First-principles data

Q: What does MACE-MPA-0 (machine-learned potential) give for trigonal SrYZn2Ga2 [P-3m1]?
A: The heat of formation is -0.51 eV per atom.

Task: estimate the DFT (PBEsol) result for hexagonal Mg2IrAl3 [P6_3/mmc].
Answer: bulk modulus 105 GPa

Q: What does DFT (r2SCAN) give for a P dopant on an O site (PO) (next to 4 Sn) in a sheet of Sn3CuO4 (1 out of 16)?
A: The ΔE_sub is 5.35 eV.

Task: estimate the DFT (r2SCAN) result for the (100) surface of LaNi9In2 [P4/mbm] (4.1 Å film).
Answer: theoretical band gap Eg 0.00 eV